Computed values

According to a mean-field microkinetic model on RPBE//rev-vdW-DF2 (worse than guessing on published processes), molybdenum thermal ALD on the Mo(321) surface by alternating MoF6 and Si2H6 pulses (doses: 10 Pa for 2 s then 100 Pa for 10 s, with 5 s purges) (remark: this model missed its lab check; every site acts as a step edge in the model; some by-products' volatility is assumed) has a lower limit of the ALD temperature window (scanned from 50 to 400 °C) of 50 °C.
At the a mean-field microkinetic model on r2SCAN+rVV10//rev-vdW-DF2 (worse than guessing on published processes) level, thermal ALD of Ru on Ru(10-15) from Ru(C2H5)Cp(CO)2, then O2, then H2 (doses: 10 Pa for 2 s then 100 Pa for 10 s then 100 Pa for 10 s, with 5 s purges) (remark: this model missed its lab check; every site acts as a step edge in the model; the precursor already loosens a ligand as it lands; the model has no sink for the precursor's carbon, so any that stays limits growth) shows a lower limit of the ALD temperature window (scanned from 50 to 400 °C) of 175 °C.
According to a mean-field microkinetic model on optB88-vdW//rev-vdW-DF2 (worse than guessing on published processes), Rh thermal ALD process [RhCl(PF3)2]2/O2/NH3 on Rh(111) (doses: 10 Pa for 2 s then 100 Pa for 10 s then 100 Pa for 10 s, with 5 s purges) (remark: this model missed its lab check) has a lower limit of the ALD temperature window (scanned from 50 to 400 °C) of 250 °C and an upper temperature limit of the ALD window (scanned from 50 to 400 °C) of 400 °C.
According to a mean-field microkinetic model on rev-vdW-DF2 (worse than guessing on published processes), iridium thermal ALD on the Ir(211) surface by alternating Ir(CH2CHCH2)3 and NH3 pulses (doses: 10 Pa for 2 s then 100 Pa for 10 s, with 5 s purges) (remark: this model missed its lab check; every site acts as a step edge in the model; the precursor already loosens a ligand as it lands; the model has no sink for the precursor's carbon, so any that stays limits growth; rests on which adsorbates are assumed to crowd each other; the precursor may go on decomposing, so the real window may end far lower; the film may be impure; by-products leave only because the model's crowding weakens their binding; near this end, growth that counts as self-limited may still rise with the dose) has a lower limit of the ALD temperature window (scanned from 50 to 400 °C) of 300 °C.